Task: estimate the DFT-r2SCAN result for Y₄Pt₅Cu [C2/m, No. 12].
Answer: perceptual lightness L* 74, CIELAB a* 1, b* coordinate in CIELAB colour space -3 and CIELAB chroma C* 3

Q: What does DFT-r2SCAN give for Au4ZnIn [P21/m]?
A: The perceptual lightness L* is 88, the CIELAB a* is 1, the b* coordinate in CIELAB colour space is 7 and the CIELAB chroma C* is 7.